Task: estimate the B3LYP-D4/C-PCM result for the second transition state in the aqueous cleavage of the Ge-Ge bond of GeH2(GeH3)-GeH3 (a cluster model of germanium) by F⁻ (1 further explicit water, etchant at 1 mol/L, direct path with no adduct; at this point: Ge-O forms and H transfer).
Answer: Ge-Ge bond distance (bond to the leaving group) 4.227 Å, imaginary frequency magnitude 1393 cm⁻¹, interatomic distance r(Ge-O) for the developing bond 2.122 Å and ∠(incoming group···central atom–leaving group) 45 degrees

Q: What does B3LYP-D4/C-PCM give for the intermediate in the aqueous cleavage of the Ge-Ge bond of GeH(OH)2-GeH3 (a cluster model of germanium) by F⁻ with NH4⁺ (3 further explicit waters, etchant at 1 mol/L, its parts already together, direct path with no adduct; at this point: with the bond broken and a new group on the center)?
A: The Ge-Ge bond distance (bond to the leaving group) is 4.213 Å, the interatomic distance between Ge and F in the new bond is 1.778 Å and the angle between the newly formed bond and the leaving-group bond is 147 degrees.

Q: What does B3LYP-D4/C-PCM give for the first intermediate in the aqueous cleavage of the Ge-Ge bond of Ge(OGeH3)2(GeH3)-GeH3 (a cluster model of germanium under its native oxide) by water (3 further explicit waters, in pure water, associative path; at this point: adduct)?
A: The Ge-Ge bond distance (bond to the leaving group) is 2.455 Å.

Q: What does B3LYP-D4/C-PCM give for the second intermediate in the aqueous cleavage of the Ge-Ge bond of Ge(GeH3)(OH)2-GeH3 (a cluster model of germanium) by water (4 further explicit waters, in pure water, associative path; at this point: with the bond broken and a new group on the center)?
A: The Ge-Ge bond distance (bond to the leaving group) is 4.027 Å.

Task: estimate the B3LYP-D4/C-PCM result for the third intermediate in the aqueous cleavage of the Ge-Ge bond of Ge(OH)-Ge at a corner of a ten-atom cage cut from germanium and capped with H, as on a (111) face (a cluster model of germanium) by HF2⁻ (3 further explicit waters, etchant at 1 mol/L, associative path; at this point: with the bond broken and a new group on the center).
Answer: Ge-Ge bond distance (bond to the leaving group) 3.878 Å, interatomic distance between Ge and F in the new bond 1.842 Å and angle between the newly formed bond and the leaving-group bond 171 degrees

Task: estimate the B3LYP-D4/C-PCM result for the transition state in the aqueous oxidation of the Ge-Ge bond of GeH2(GeH3)-GeH3 (a cluster model of germanium) by H2O2 with HF (3 further explicit waters, etchant at 1 mol/L, its parts already together, one-step oxidation; at this point: 2 Ge-O bonds form, Ge-Ge breaks, O-O breaks and 2 H transfers).
Answer: Ge-Ge bond distance (bond to the leaving group) 2.594 Å, imaginary frequency magnitude 674 cm⁻¹, interatomic distance r(Ge-O) for the developing bond 2.391 Å and ∠(incoming group···central atom–leaving group) 58 degrees

Task: estimate the B3LYP-D4/C-PCM result for the third transition state in the aqueous cleavage of the Ge-Ge bond of Ge(OH)3-GeH3 (a cluster model of germanium) by NH2O⁻ (3 further explicit waters, etchant at 1 mol/L, associative path; at this point: H transfer).
Answer: Ge-Ge bond distance (bond to the leaving group) 4.265 Å and imaginary frequency magnitude 1363 cm⁻¹

Q: What does B3LYP-D4/C-PCM give for the intermediate in the aqueous oxidation of the Ge-Ge bond of Ge(GeH3)2(OH)-GeH3 (a cluster model of germanium) by H2O2 with NH3 (3 further explicit waters, etchant at 1 mol/L, its parts already together, multistep oxidation; at this point: adduct)?
A: The Ge-Ge bond distance (bond to the leaving group) is 2.447 Å.